Formula	Space group	Functional	Remark	ΔHf [eV/atom]
Mg3NbAu4	P4/mmm	OFR2	-	-0.43
Ge3SeTe2	P3m1	r2SCAN	doubtful: it includes the strain energy of another functional's geometry	-0.07
CH3PbNO	Pnma	r2SCAN+rVV10	-	0.01
Fe7Pt	Cmmm	MACE-MPA-0 (machine-learned potential)	-	0.03
Co2MnAl4	I4mm	PBEsol	not the ground state; doubtful	-0.26
Ga4AlBP6	P3m1	HSE06	-	-0.40
Ti2MnFe	Pm-3m	PBEsol	-	-0.39
Mn8V3CrIr4	Pm-3m	PET-OMat-S (machine-learned potential)	-	-0.21